amorphous Si–Ta–Al–O–N (23.9 at.% Si, 7.6 at.% Ta, 3.1 at.% Al, 52.9 at.% O and 12.4 at.% N) / HSE (remark: a learned potential made the glass) / calculated gap with tail states 3.664 eV
amorphous Si70Ta30 oxynitride with 19% N / HSE (remark: a learned potential made the glass) / calculated gap with tail states 3.960 eV
amorphous Al19.8Si9.5Y8.8O61.9 / HSE (remark: a learned potential made the glass) / calculated gap with tail states 5.540 eV
amorphous Si–Sr–O–N (26.5 at.% Si, 12.5 at.% Sr, 52.5 at.% O and 8.6 at.% N) / HSE (remark: a learned potential made the glass) / calculated gap with tail states 4.508 eV
amorphous Si22.2Ta9.5O68.3 / HSE (remark: a learned potential made the glass) / calculated gap with tail states 5.295 eV
amorphous Si–Sc–O–N (34.4 at.% Si, 2.2 at.% Sc, 46.3 at.% O and 17.1 at.% N) / HSE (remark: a learned potential made the glass) / calculated gap with tail states 4.131 eV
amorphous Si–Al–La–Ta–O–N (21.8 at.% Si, 9 at.% Al, 3.4 at.% La, 3.4 at.% Ta, 45.5 at.% O and 16.8 at.% N) / HSE (remark: a learned potential made the glass) / calculated gap with tail states 4.036 eV
amorphous Si86Sr14 oxide / HSE (remark: a learned potential made the glass) / calculated gap with tail states 5.485 eV
amorphous Ta45Si35Ti10Y10 oxide / HSE (remark: a learned potential made the glass) / calculated gap with tail states 4.646 eV
amorphous Si27.9Al6.5O65.6 / r²SCAN (remark: a learned potential made the glass) / calculated gap with tail states 4.905 eV
amorphous Si–Y–Al–O–N (16 at.% Si, 11.4 at.% Y, 10.7 at.% Al, 55 at.% O and 6.8 at.% N) / HSE (remark: a learned potential made the glass) / calculated gap with tail states 4.938 eV
amorphous Si55Al45 oxide / HSE (remark: a learned potential made the glass) / calculated gap with tail states 5.799 eV